First-principles data

According to PET-OMat-S (machine-learned potential), Hf$_{3}$RuN$_{4}$ (R$\bar{3}$m) has a volume of 11.1 Å³ per atom. According to CHGNet 0.3.0 (machine-learned potential), La$_{2}$ScLuO$_{6}$ (Pm) ([001] axis strained uniaxially by +0.5%) has an energy relative to the unstrained cell of 0.111 meV/atom and a uniaxial stress, positive in tension of 0.495 GPa. At the PW91 level, YScAlN$_{3}$ (Imm2) (under an applied pressure of 4 GPa) shows a calculated smallest direct gap of 1.079 eV. At the PBE+D3(BJ) level, PdPtTe$_{2}$ (C2/m) shows an energy of formation of -0.29 eV per atom.